- Hf$_{2}$ZrSe$_{6}$ [P-3m1], (0001) in-plane biaxial strain of -1%: PBE+D3(BJ) strain perpendicular to the (0001) plane 0.380 %
- V$_{2}$CO [R-3m], (0001) in-plane biaxial strain of +1%: PBEsol strain perpendicular to the (0001) plane -0.780 %
- GeSi3O8 [P3], -1.2% biaxial strain in the (0001) plane: PBEsol strain perpendicular to the (0001) plane 0.300 %
- Pb$_{2}$SnNb$_{3}$O$_{9}$ [P-3m1], (0001) in-plane biaxial strain of +1.6%: r2SCAN strain perpendicular to the (0001) plane -2.527 %